DFT results

- adsorbed CH3CH2OH on the ruthenium (0001) surface already bearing 1.9 methylcyclopentadienyl groups per square nanometer, A = 1.59 nm²: rev-vdW-DF2 minimum bond length from adsorbed-species oxygen to surface ruthenium 2.37 Å, longest C–H bond in the adsorbed species 1.11 Å, C-C bond length of the adsorbed species 1.51 Å, length of the C–O bond in the adsorbed state 1.45 Å, length of the O–H bond in the adsorbed state 0.99 Å